Simulation summary

Formula, Symmetry, Functional, Mean Bader atomic volume of barium [Å3], Mean Bader atomic volume of iridium [Å3], Mean Bader atomic volume of iodine [Å3], Mean Bader atomic volume of bromine [Å3]
Ba4IrI2Br, P2/m, r2SCAN+rVV10, 31.1, 43.7, 53.7, 40.4